Simulation summary

With rev-vdW-DF2, we obtain for CF4 adsorbed on Ir(100) an adsorption zero-point energy difference, adsorbed minus free state of 0.02 eV, a net Bader charge of the adsorbate of -0.03 e, a work function change upon adsorption at one adsorbate per 1.19 nm² of -0.06 eV and a harmonic ν_max of the adsorbate of 1187 1/cm.
Calculations on Si-terminated HfSi(210) (lattice constants b < c < a) with adsorbed SiF₂I₂ with rev-vdW-DF2 (remark: an adsorbate has partly split) yield an adsorption zero-point energy difference, adsorbed minus free state of -0.01 eV, a net Bader charge of the adsorbate of -1.03 e, a work function change upon adsorption at one adsorbate per 1.07 nm² of 0.66 eV and a harmonic ν_max of the adsorbate of 822 1/cm.
With rev-vdW-DF2, we obtain for AlF(CH₃CH(CH₂)CH₃)2 adsorbed on the Al-terminated (110) surface of D0₂₃ ZrAl₃ (remark: some starts fell apart, so it may be short-lived) an adsorption zero-point energy difference, adsorbed minus free state of -0.01 eV, a net Bader charge of the adsorbate of -1.00 e, a work function change upon adsorption at one adsorbate per 2.45 nm² of -0.14 eV and a harmonic ν_max of the adsorbate of 3002 1/cm.